Crystal & Space group & Functional & Remark & Energy of mixing from TiSnSSe3 and ZrSnSSe3 in the P3m1 structure [meV/atom] \\
\hline
monoclinic ZrTiSn2S2Se6 & Cm & PET-MAD-S 1.6+D3(BJ) (machine-learned potential) & doubtful: the cell and its end members may not have kept one structure & 3.384 \\